Simulation summary

At the r2SCAN+rVV10 level, a C atom (in C4H11NSi; bonded to 2 H, N and C; one of 2 alike) of the adsorbed product of the step O-SiH2(NEt2)* + H → O-SiH(NEt2)* + H2 (earlier: SiH2(NEt2)2 binds at O-H and loses NEt2 as HNEt2) on OH-terminated α-cristobalite SiO2(101) bearing 4.9 single Si–OH groups per square nanometer (surface coverage 0.61 nm⁻²) (remark: the product may have lower forms) shows a shortest bond length C-H of 1.09 Å, a longest bond length C-H of 1.10 Å, a bond length C-N of 1.48 Å, a bond length C-C of 1.52 Å and a height above the adsorbate-free surface's top heavy atom of 1.8 Å.